DFT results

| Crystal | Theory | Remark | E_form (ref. Zr(s), CH4(g), H2(g)) [eV] |
|---|---|---|---|
| Zr(CH2)(CH3) adsorbed on Si-terminated ZrSi2(021) (axes c < a < b) | optB88-vdW//rev-vdW-DF2 | the same calculation in rev-vdW-DF2 missed its lab check | -0.07 |